First-principles data

NaTl3OBr2 in Imm2 by rev-vdW-DF2 → heat of formation -0.9 eV atom⁻¹
Ni4As5 in P-6m2 by r2SCAN → heat of formation -0.2 eV atom⁻¹